Compound, Symmetry, Case, Method, Remark, Result
a-InGaZnO (In:Ga:Zn = 1:2:1), -, "Zn atom (neighbours O at 1.99, 1.99, 2.01 and 2.08 Å; nearest metal Ga at 2.80 Å; 2.92 Å from the defect) at interstitial H (charge +1; as a hydroxyl; nearest metals Ga at 2.5 Å, Ga at 2.5 Å, Zn at 2.9 Å, In at 3.0 Å and In at 4.0 Å)", HSE06 ΔSCF on r²SCAN geometries, "not checked against measurements; a learned potential made the glass; includes a lasting rearrangement of the glass; without the cell's charged background, about 0.2 eV higher per unit of positive charge", core-level Zn 2p binding-energy shift (relative to its element's mean in the defect-free film) 0.28 eV
silicon (100)-(2×1) with a single chlorine on each dimer atom, -, "etch step (*Ge)(*Si)(*SiCl)SiCl + Cl(g) → (*Ge)(*SiCl)SiCl2 + *Si• (Cl• breaking the Si-Si back bond; Ge in place of one of the site's Si neighbours), 1.18 nm² cell", HSE06-D3(BJ)//r²SCAN+rVV10, not checked against measurements; without the halogen atom's spin-orbit coupling, adsorption energy before reaction (negative if bound) -0.16 eV; reaction energy (from the separated reactants to the product) -1.40 eV
a free-standing (-111) film of 6 cation layers cut from monoclinic (P21/c) Hf0.5Zr0.5O2, -, "Hf and Zr in alternate planes, with 2 H2O taken up on each face, doped with 2 Y for Hf and 1 O vacancy per 44 Å² cell, dopants in the middle layers", one-shot HSE06 on r²SCAN+rVV10 orbitals and geometries, not checked against measurements, solution energy (taking up bixbyite Y2O3 and giving off monoclinic HfO2) 0.689 eV per Y
Si-H bond oxidation by H2SO5 in aqueous solution (Si cluster model Si(SiH3)F2-H), -, "3 further explicit waters, etchant at 1 mol/L, its parts already together, multistep oxidation", LC-ωPBE-D3(BJ)/SMD//B3LYP-D4, this method missed its lab check, "Gibbs energy barrier at 25 °C (largest rise from the reactants or any minimum reached first) 110.7 kJ/mol; log10 of the Eyring rate per bond in s⁻¹ (25 °C, 1 mol/L of preassociated etchant) -6.6"
alpha-germanium, -, "Ga–vacancy pair, at the measured lattice, charge -2, spin 1/2, about Cs symmetry, nucleus: Ge with 4 Ge at 2.45 Å, 4.29 Å from the atom with the most spin, mean of 2 alike", HSE06 hybrid DFT, probably depends on the cell's size; sensitive to the k-mesh, net spin on the atom (in its Voronoi cell) 0.018 electrons; net s spin on the atom (in its PAW sphere) 0.001 electrons; net p spin on the atom (in its PAW sphere) 0.010 electrons
4L GaS (AbbA/BccB/CbbC/BaaB), -, "sites lettered from the bottom, anions in capitals", optB86b-vdW, not checked against measurements, valence band maximum relative to the vacuum above -5.916 eV; conduction band minimum relative to the vacuum above -4.118 eV
β-Si3N4(0001) with NH2 at 6.0 × 10¹⁴ cm⁻² and NH at 6.0 × 10¹⁴ cm⁻², -, "reaction N-H* + SiMe2Cl2 → N-SiMe2Cl* + HCl (first ligand exchange), 1.50 nm² cell", transition-state theory on HSE06-D3(BJ)//r²SCAN+rVV10, r2SCAN+rVV10 missed its lab check on barriers, "log10 of the rate constant of crossing the barrier in s⁻¹ (from the adsorbed state, 300 °C) 5.5; log10 of the rate constant of crossing the barrier in s⁻¹ (from the adsorbed state, 400 °C) 6.4"
Bi3SbTe6, R-3m, "K interstitial, an ordered alloy", DD-RSH-CAM, a lower state may be missing; this method missed its lab check, highest stable charge 1 e; lowest stable charge 0.00 e
alpha-quartz silica, -, "Zr replacing Si adjacent to S replacing O, charge -1, spin 1/2, about C1 symmetry, nucleus: O with 2 Si at 1.62 Å, 3.3 Å from the atom with the most spin", r²SCAN on HSE06 geometries, -, quadrupole coupling eQVzz/h of ¹⁷O -5.08 MHz; net spin on the atom (in its Voronoi cell) 0.015 electrons
a-InGaZnO (In:Ga:Zn = 4:1:1), -, "O atom (bonded to 2 In and 2 Ga at 1.89 to 2.61 Å), defect-free, quenched sample 7", r2SCAN meta-GGA, such values missed their lab check; a learned potential made the glass, quadrupole coupling C_Q of ¹⁷O 4.58 MHz; field-gradient asymmetry η 0.56
a-InGaZnO (In:Ga:Zn = 2:3:1), -, "O atom (neighbours Ga at 1.93 Å (which has 4 O), In at 2.22 Å (6 O), Zn at 2.22 Å (4 O), In at 2.34 Å (6 O); 3.91 Å from the defect) at an O vacancy (charge +2; the missing O was bonded to 1 In and 2 Ga; nearest metals In at 1.9 Å, Ga at 2.5 Å, Ga at 2.6 Å, Ga at 3.0 Å and Ga at 3.3 Å), 1 eV broadening, energy scale calibrated to ZnO's measured peak", r²SCAN with half a core hole, such values missed their lab check; a learned potential made the glass, onset of the O K-edge absorption (where the cross-section reaches 0.25 Mb) 531.95 eV; centroid of the O K-edge absorption (over 528 to 548 eV) 537.96 eV; peak energy of the O K-edge absorption (1st of 2 peaks) 533.4 eV; peak energy of the O K-edge absorption (2nd of 2 peaks) 535.3 eV
Ga2O3 with an amorphous structure, -, "Ga atom (bonded to 5 O; to 4 O without the defect; 3.15 Å from the defect) at an O vacancy (charge 0; the missing O was bonded to 3 Ga; nearest metals Ga at 2.1 Å, Ga at 2.1 Å, Ga at 2.3 Å, Ga at 3.0 Å and Ga at 3.2 Å)", r2SCAN meta-GGA, such values missed their lab check; a learned potential made the glass, quadrupole coupling C_Q of ⁷¹Ga 14.7 MHz; field-gradient asymmetry η 0.77
the gas-phase dissociative electron attachment e⁻ + CuCp(NH3) → Cu(NH3)⁻ (as loosely held pieces) + Cp, -, -, r²SCAN-D4//ωB97X-D3(BJ), not checked against measurements, thermochemical threshold energy at 0 K 2.38 eV
nitrogen substituting for oxygen near the interface of amorphous Al2O3 on amorphous InGaZn4O7, -, "2.3 Å into the amorphous Al2O3 from interface 1, at a site bonded to 4 Al", HSE06 hybrid DFT, one site in one model; this method missed its lab check; includes rebonding, mass-weighted displacement ΔQ between the charge states (0/-1) 14.6 amu^½ Å
α-alumina, -, "Zr replacing Al adjacent to C replacing O, charge +1, C1 symmetry, local vibrational mode: the only one", r2SCAN meta-GGA, may lie within the host's longitudinal optical band, share of the mode's kinetic energy (on the defect's C) 0.53; share of the mode's kinetic energy (on an Al 1.98 Å from the defect's C) 0.09; share of the mode's kinetic energy (on an Al 1.97 Å from the defect's C) 0.06; angle of the motion from the c axis (for the defect's C) 50 degrees
a-InGaZnO (In:Ga:Zn = 3:1:1), -, "O atom (neighbours Ga at 1.90 Å (which has 5 O), In at 2.17 Å (6 O), In at 2.23 Å (4 O), In at 2.41 Å (5 O); 2.73 Å from the defect) at interstitial H (charge -1; as H on metal; nearest metals Zn at 1.7 Å, In at 1.8 Å, Zn at 2.8 Å, Ga at 3.1 Å and In at 3.2 Å)", LAK on r²SCAN geometries, such values missed their lab check; a learned potential made the glass; usually not the lowest form at this charge, quadrupole coupling C_Q of ¹⁷O 2.90 MHz; field-gradient asymmetry η 0.79
oxygen interstitial near the heterointerface of an amorphous HfO2 film on amorphous InGaZn4O7, -, "1.0 Å into the amorphous InGaZn4O7 from interface 2, bonded to 2 O at charge +2, bonded to 2 Hf + 1 Zn at charge -2", HSE06 hybrid DFT, one site in one model; shallow levels aren't counted; includes a wider rearrangement of the stack; the defect moves or rebonds away from this site; its depth differs with its charge, stable charge with the Fermi level at the VBM of amorphous InGaZn4O7 2 e; stable charge with the Fermi level at the CBM of amorphous InGaZn4O7 -2 e
wurtzite ZnO, P63mc, "Cr on Zn's site, in its lowest form at each charge", HSE06 hybrid DFT, not checked against measurements, transition level above valence band (+2/+1) 1.48 eV; pressure coefficient of the transition level's height above the valence band (+2/+1) -23 meV/GPa; pressure coefficient of the transition level's depth below the conduction band (+2/+1) 39 meV/GPa
hydroxylated h-La2O3(0001) slab carrying 10.0 OH groups per nm², -, "band of the bend of OH bonded to three La (the higher in wavenumber of 2 such; one mode per cell) at the reacting site before the step O-H* + SiMe3(NMe2) → O-SiMe3* + HNMe2, 1.2 nm² cell", rev-vdW-DF2, not checked against measurements; one of several forms of this termination, "infrared intensity (per cell, field normal to the surface) 0.5 km/mol"
formation of SiH(OH)2(SiH3) and H2 from H2O and SiH2(OH)(SiH3) in aqueous solution, -, "undissociated molecules at 1 mol/L in pure water, no explicit solvent", LC-ωPBE-D3(BJ)/SMD//B3LYP-D4, checked against only a few measurements, Gibbs energy of reaction at 25 °C -74.2 kJ/mol
Ga-doped cubic ZnS (F-43m) with 3.12% of the Zn sites substituted (8.0×10²⁰ cm⁻³), -, "periodic array of neutral dopants, at the undoped r2SCAN lattice, no spin-orbit coupling", TASK on r²SCAN geometries, not checked against measurements, shift of the valence band edge on doping (aligned at the host's cores) -0.015 eV; spectral weight kept by the valence band edge 99 %; share of the valence band edge on Ga 0.2 %; spin splitting of the valence band edge (minority minus majority) 0.015 eV
HF-induced Si–Si bond scission in the silicon model cluster Si(OH)3–Si(SiH3)3 in the aqueous phase, -, "3 further explicit waters, etchant at 1 mol/L, associative path", ωB97M-V/SMD//B3LYP-D4, "this method missed its lab check; in ωB97M-V/SMD it lies below a neighboring minimum, so is no barrier from that side", "Gibbs energy of the third transition state relative to the separated reactants (H transfer, 25 °C) 26.0 kJ/mol"
near-interface oxygen vacancy in the Al2O3/As-terminated In0.5Ga0.5As(001) stack, -, "1.8 Å into the amorphous Al2O3 from interface 1, the upper As-terminated (001) face of In0.5Ga0.5As against Al2O3, at a site bonded to 4 Al", HSE06 hybrid DFT, one site in one model; one charge is only metastable; the carrier is trapped on other atoms nearby; this method missed its lab check, vertical level above valence band of In0.5Ga0.5As (charge +1 to 0) 0.24 eV; relaxation energy after the vertical transition (charge +1 to 0) 0.55 eV; mass-weighted displacement ΔQ between the charge states (+1/0) 6.5 amu^½ Å
gaseous (CF3CO)2O, -, name: trifluoroacetic anhydride, binary-encounter-Bethe (BEB) theory on G0W0 levels//ωB97X-D3(BJ), not checked against measurements, total electron-impact ionization cross section at 200 eV 15.1 Å²; total electron-impact ionization cross section at 500 eV 9.99 Å²; total electron-impact ionization cross section at 1000 eV 6.37 Å²
"uncharged 180° domain wall in an NbOI2-type monolayer of NbOClI (Cl and I on alternate bridges, with the metals paired across Cl)", -, "started between two pairs of chains, two walls per 4 cells", r²SCAN+rVV10, "not checked against measurements; the wall may be at a saddle, and functionals differ widely", wall energy (negative if stripes are preferred) 0.00 meV/Å; wall width (from the steepest gradient between rows) 4.3 Å; peak polar displacement between the walls as a share of the uniform layer's 1
gaseous Rh(NH2), -, name: amidorhodium, binary-encounter-Bethe (BEB) theory on G0W0 levels//ωB97X-D3(BJ), not checked against measurements, total electron-impact ionization cross section at 50 eV 11.2 Å²; total electron-impact ionization cross section at 70 eV 11.5 Å²; total electron-impact ionization cross section at 100 eV 11.1 Å²; total electron-impact ionization cross section at 200 eV 8.94 Å²; total electron-impact ionization cross section at 500 eV 5.34 Å²; total electron-impact ionization cross section at 1000 eV 3.26 Å²
carbon, Fd-3m, "substitutional Si adjacent to substitutional S, charge -1, spin 1/2, about Cs symmetry, nucleus: C with 4 C at 1.53 to 1.55 Å, 2.36 Å from the atom with the most spin, mean of 2 alike", HSE06 hybrid DFT, -, principal ¹³C hyperfine value (smallest in size) 24.7 MHz; principal ¹³C hyperfine value (middle in size) 24.9 MHz; principal ¹³C hyperfine value (largest in size) 28.4 MHz; core-polarization part of the isotropic ¹³C hyperfine coupling -0.29 MHz
non-crystalline InGaZnO4 formed by cooling at 3 kelvin per picosecond, -, "Zn atom (neighbours O at 1.96, 2.00, 2.06 and 2.22 Å; H at 1.74 Å; nearest metal In at 2.86 Å; 1.74 Å from the defect) at an O vacancy with one H 2.4 Å away (charge -1; as H on metal; the missing O was bonded to 2 Ga and 1 Zn; the metals nearest to the vacant site are Zn at 1.4 Å, Ga at 1.4 Å, Ga at 2.0 Å, Zn at 3.4 Å and Zn at 3.7 Å)", r2SCAN meta-GGA, "not checked against measurements; a learned potential made the glass; it may ionize in a larger cell; metals trap two of the electrons, and in HSE06 such forms are almost never as stable as charge +1; without the cell's charged background, about 0.2 eV higher per unit of positive charge; with the core hole its sign may differ", initial-state Zn 1s binding-energy shift (relative to its element's mean in the defect-free film) -0.14 eV; initial-state Zn 1s binding-energy shift (relative to the same atom without the defect) -0.29 eV
Ti3AlC(001)–amorphous HfO2–Ti3AlC(001) junction, -, Al atom (bonded to 1 O at 1.84 Å and 8 Ti at 2.67 to 3.21 Å; bonded to the added O; 4.1 Å into the electrode from the electrode's outer plane) at interstitial O (4.0 Å into the electrode from the electrode's outer plane) in a stack, LAK ΔSCF on r²SCAN geometries, atoms' shifts narrowly missed their lab check; one small model of the interface; the stack's own moments are left out, "core-level Al 2p binding energy (from the Fermi level, calibrated to one measured line) 72.67 eV"
"V_O plus 2 N replacing 2 neighboring O, near the a-HfO2/a-In2O3 heterointerface", -, 1.0 Å into the amorphous HfO2 from interface 1, HSE06 hybrid DFT, one site in one model; involves a charge at which two N have bonded as N2 or its anion; the defect moves or rebonds away from this site; its depth differs with its charge, "net spin moment (charge state +5) 1 μB; largest Hirshfeld spin of one atom, on N (charge state +5) 0.42 μB"
reaction [Zr(OH)4(H2O)2] + C7H6O3 ⇌ [Zr(C7H5O3)(OH)3(H2O)2] + H2O in aqueous solution, -, "ligand, in any protonation state: salicylate", PBE0-D3(BJ)/SMD//B3LYP-D4 with no outer waters, "not checked against measurements, and ωB97M-V/SMD's mean absolute error on binding constants is 9.3 log units", log10 of the equilibrium constant at 25 °C 6.7
non-crystalline In-Zn oxide of metal composition In:Zn = 1:2, -, "O atom (bonded to 3 In and 1 Zn; 3.29 Å from the defect) at an O vacancy (charge +2; the missing O was bonded to 1 In and 3 Zn; nearest metals Zn at 2.3 Å, In at 2.4 Å, Zn at 2.8 Å, Zn at 2.9 Å and Zn at 3.0 Å)", HSE06 on r²SCAN geometries, such values missed their lab check; a learned potential made the glass, quadrupole coupling C_Q of ¹⁷O -2.86 MHz